Calculated properties

[r²SCAN + Boltzmann transport with a constant mean free path] Ta3Ga2 (#127), at the r2SCAN equilibrium geometry (remark: not checked against measurements): orbital MR (B ⊥ I, Bλ = 100 T nm, three-axis average) = 1.3 %, orbital MR (B ⊥ I, Bλ = 1000 T nm, three-axis average) = 36 %, orbital Δρ/ρ (B ∥ I, three-axis average, Bℓ = 100 T nm) = 0.30 %, orbital Δρ/ρ (B ∥ I, three-axis average, Bℓ = 1000 T nm) = 6.8 %
[PBEsol ΔSCF on r²SCAN geometries] zincblende GaAs, carbon substituting for arsenic (CAs), charge -1, atom: As with 4 Ga at 2.45 to 2.52 Å, 3.9 Å from the defect (remark: such values missed their lab check; one k-point can split like atoms by about 0.3 eV): As 3d binding energy shift with respect to the pristine bulk = -0.27 eV
[HSE06 on r²SCAN geometries] amorphous In-Ga-O with In:Ga = 1:1, O atom (bonded to 2 In and 1 Ga; 3.74 Å from the defect) at interstitial H (charge -1; as H on metal; nearest metals Ga at 1.7 Å, In at 2.0 Å, Ga at 3.3 Å, In at 3.3 Å and In at 3.4 Å) (remark: such values missed their lab check; a learned potential made the glass; usually not the lowest form at this charge): ¹⁷O quadrupolar coupling constant C_Q = 3.98 MHz
[rev-vdW-DF2 on r²SCAN+rVV10 geometries] amorphous SiOCN with 11% H (modelled as Si40O40N18C10H14), reaction Si-N + HCl → Si-Cl + H-N of one molecule with one Si-N bond, at one 1.72 Å bond picked for a low transition state, with the attacked Si bonded to 1 O and 3 N, and the leaving N to 1 H and 2 Si at angles of 116° and 116° to the bond (remark: not checked against measurements; the glass is a bond-switching model): ΔE(free molecule + empty glass → pre-reaction complex) = -0.54 eV
[harmonic transition-state theory on optB88-vdW//rev-vdW-DF2] reaction Al(C2H5)2* + RuCl4* → Al(C2H5)2Cl* + RuCl3* on the Al-terminated RuAl(100) surface (remark: the same calculation in rev-vdW-DF2 missed its lab check on barriers; a bond is so stretched that an adsorbate may be little more than its pieces): common logarithm of the rate constant of the back reaction in s⁻¹ per site, at 300 °C and unit coverages = 4.3
[r²SCAN+rVV10] anatase TiO2 (101) surface without adsorbates, etch step ClF3(g) → ClF2 (on 1 O) + F (on 1 Ti) (ClF3 breaking its Cl-F bond), periodic slab with a lateral area of 1.16 nm² (remark: not checked against measurements; no saddle was found; the barrier from the intact adsorbed state is unknown): forward barrier from the starting geometry of the path = 0.00 eV
[r²SCAN+rVV10] acetic acid adsorbed on Ge(100)-(2×1), with one Cl on each dimer atom, coverage 0.78 per nm², intact: slab deformation energy = 0.21 eV, deformation energy of the adsorbate = 0.03 eV, interaction energy of the deformed adsorbate and surface = -0.78 eV, nonlocal dispersion contribution to the adsorption energy = -0.28 eV
[LC-ωPBE-D3(BJ)/SMD//B3LYP-D4] H3PO4 + SiH3(OH) → H2O + P(O)(OH)2(OSiH3) (in water), purely implicit solvation in pure water, undissociated molecules at 1 M (remark: checked against only a few measurements): free-energy change ΔG from reactants to products at 25 °C = 0.1 kJ mol⁻¹
[ωB97M-V/SMD//B3LYP-D4] Si–N scission by H2O (aq, H3PO4-assisted) at corner Si(OH)-NH of cage Si4(NH)6 (Si3N4 cluster model, H at other corners), microsolvated by 3 extra waters, 1 mol/L etchant, associative route (remark: this method missed its lab check; the vibrations don't confirm a saddle): free energy of TS5 (Si-O bond breaking) at 25 °C with respect to the separated reactants = -0.1 kJ mol⁻¹
[ωB97M-V/SMD//B3LYP-D4 with no outer waters] [Ba(C4H4O6)(H2O)7] species in an aqueous medium, distorted bicapped square antiprismatic, singlet, ligand bound by 2 alcohol OH and 1 carboxyl O, protonated at coordinated alcohol O ×2; ligand, in any protonation state: L-tartrate: highest occupied molecular orbital (HOMO) energy = -9.754 eV, E_LUMO (possibly a diffuse state) = 0.329 eV, implicit solvation energy = -337.1 kJ mol⁻¹, dipole moment μ = 30.51 D
[ωB97M-V//ωB97X-D3(BJ)] gaseous GaMe2(CO), name: carbonyldimethylgallium (remark: not checked against measurements): EA (adiabatic) = 0.77 eV
[r²SCAN on r²SCAN+rVV10 geometries] clean (010) face of orthorhombic NiSi (Pnma, shortest axis b), O atom (bonded to S, and to Si of the surface) of intact adsorbed SOCl2, adsorbate coverage of 0.89 per nm² (remark: the thin slab distorts; the surface is metastable, as it has a lower form; at best metastable, as a reacted form is lower): ground-state Bader charge of O = -1.39 e, QTAIM charge of O in the presence of the core hole, including the hole's charge = -0.86 e, Bader electron gain ΔN of the adsorbate in response to core ionization (overestimates the transferred charge) = 0.65
[LAK on r²SCAN geometries] amorphous InGaZnO4 (cooled at 270 K/ps), Ga atom (neighbours O at 1.85, 1.85, 1.90 and 1.90 Å; nearest metal Zn at 2.87 Å; 2.46 Å from the defect) at interstitial H (charge +1; as a hydroxyl; nearest metals Zn at 2.3 Å, Zn at 2.4 Å, Ga at 2.5 Å, Ga at 2.8 Å and In at 3.2 Å) (remark: such values missed their lab check; a learned potential made the glass; the sign means little, as η is near 1): gallium-71 quadrupolar coupling C_Q = -6.9 MHz, η_Q = 1
[DFT-PBEsol] polar o-HfO2 co-doped on the cation sublattice with Al (3.12%) and V (3.12%), σ = 0, single SQS configuration, Hf30AlVO64 (remark: not checked against measurements): lattice constant a = 5.241 Å, unit-cell edge b = 4.998 Å, unit-cell parameter c = 5.030 Å
[RPBE on r²SCAN+rVV10 geometries] single Pt atom on defective monolayer h-BN (free-standing, single B vacancy) (remark: the same calculation in r2SCAN+rVV10 missed its lab check): E_bind at the most favourable binding site, free-atom reference, positive when bound = 6.34 eV, relative energy of the permeation transition state (reference: isolated atom) = -4.88 eV, relative energy of the deepest site (zero: adatom on pristine sheet) = -5.31 eV, relative energy of the pass-through transition state (zero: adatom on pristine sheet) = -3.86 eV
[r²SCAN-D4//ωB97X-D3(BJ)] vapor-phase SnF4(CO) splitting into neutral SnF4 and CO fragments (remark: not checked against measurements): dissociation energy at 0 K = 0.29 eV
[rev-vdW-DF2] TaSi2 (P6422), (10-10) surface, outer planes as cut: Ta/Si2/Si/Ta2 at depths of 0.0/0.7/1.3/2.1 Å (remark: not checked against measurements): work function = 4.10 eV; vs experimental value: TaSi2 (P6222): work function = 4.71 eV (298 K)
[DFT (LDA)] 8-formula-unit anatase TiO2 cell containing 2 Sc_Ti and 2 F_O, most stable of the configurations tested, unstressed (remark: the same calculation in r2SCAN+rVV10 missed its lab check; these methods wrongly put other TiO2 phases below rutile): energy relative to rutile = 18.4 meV per formula unit
[optB88-vdW//rev-vdW-DF2] SiH2I(ads) → SiHI(ads) + H(ads) on Si-terminated NiSi2(111) (remark: the same calculation in rev-vdW-DF2 missed its lab check): activation energy (E_a) relative to the adsorbed reactant state = 0.77 eV
[r²SCAN-D4//ωB97X-D3(BJ)] the gas-phase ligand exchange HfF4 + SiH2Cl2 → HfHF3 + SiHCl2F (remark: not checked against measurements): H(TS) − ΣH(isolated starting reactants) at 298 K for step 2 of 2 on the singlet path = 61.3 kJ mol⁻¹
[r²SCAN+rVV10 with PBEsol's Born charges and ε∞] 16-formula-unit anatase TiO2 cell containing 1 Sr_Ti and 2 F_O, energetically most favorable arrangement found, stress-free cell (P-4m2), referred to ideal anatase axes with a ≤ b, mechanically clamped single-domain response at 0 K (remark: this method missed its lab check): effective dielectric constant along the b axis over a ±1 MV/cm field range = 48.0, induced dipole moment per unit volume along b in a 1 MV/cm field = 4.16 μC cm⁻², stored energy density U under an electric field of 1 MV/cm along b = 2.07 J/cm³
[r²SCAN + one-dimensional multiphonon theory with HSE06 coupling] wurtzite AlN, complex of yttrium substituting for aluminum and an aluminum vacancy defect (YAl–VAl), net magnetization 2 μB (q = +1), 3 μB (q = 0), metastable geometry for q = 0 (remark: the same atoms are lower as another defect; a lower electronic state was found; from an extrapolated curve; such values missed their lab check badly, and real capture can be far faster): direct multiphonon-emission cross section for valence-band hole capture at room temperature, q = 0 = 7.7e-21 cm²
[DFT-r2SCAN] CuAu-ordered Ga0.5Al0.5As, tungsten substituting for aluminum (WAl), ordered phase of the alloy: QTAIM charge of the W atom with the defect in the +1 charge state = 1.00 e, QTAIM charge of the W atom with the defect in the 0 charge state = 0.88 e, QTAIM charge of the W atom with the defect in the -1 charge state = 0.76 e
[DD-PBE0] one N atom replacing one O atom in amorphous Ga-Zn oxide (Ga:Zn atomic ratio 1:5), Fermi level at E_c, μ referenced to ½E[N2] and ½E[O2] (remark: a learned potential made the glass; not checked against measurements, and a related check on crystals missed): standard deviation of the defect formation energy across sites (q = +1) = 0.60 eV, standard deviation of the defect formation energy across sites (q = -1) = 0.29 eV